Calculated properties

CdMg3S4 (I-42m, #121) by r2SCANh -> calculated energy band gap 3.92 eV
brookite TiO2 (Pbca) by DFT-HSE06 -> calculated energy band gap 3.79 eV [lab value: band gap = 3.0 eV (brookite)]
C2H5N7O4 (P2_1/c, #14), at 1.5 GPa by DD-PBE0 -> calculated energy band gap 4.54 eV
Mg2Ta2O7 (C2/m, #12), -0.5% uniaxial strain along [100] by DFT-HSE06 -> calculated energy band gap 5.44 eV
TiNiSi2 (Pmn2_1, #31) by optB86b-vdW -> calculated energy band gap 0.00 eV
In2GeO2 (I4/mmm) by BLYP -> calculated energy band gap 0.00 eV
CH4N2Se (P4/nmm, #129) by evGW0@r2SCAN -> calculated energy band gap 6.75 eV
Chevrel-phase Mo3Te4, +2% uniaxial strain along [0001] by DFT-HSE06 -> calculated energy band gap 0.00 eV [lab value: unstrained Mo3Te4 (hR15, R-3): band gap = 0 eV (a metal, no gap)]
CdGaPSe (R3m, #160) by DFT-HSE06 -> calculated energy band gap 1.53 eV
PbCd4S5 (I4/mmm, #139), on the lattice of PbCd4Se5 by DFT-HSE06 -> calculated energy band gap 0.00 eV
Cu2CdSnS3Se (P1) by DFT-r2SCAN -> calculated energy band gap 0.21 eV
RuNi3Cu3 (I4mm, #107) by PBEsol+DMFT -> calculated energy band gap 0.00 eV
SnWS3Se (R3m, #160) by HSE06+D3(BJ) -> calculated energy band gap 0.40 eV
Ag7Bi3 (C2/m) by DFT-r2SCAN -> calculated energy band gap 0.00 eV
PdS2O5 (C2/c, #15) by evGW0@r2SCAN -> calculated energy band gap 3.22 eV
Y2ZnSnO6 (C2/m, #12) by TASK -> calculated energy band gap 4.20 eV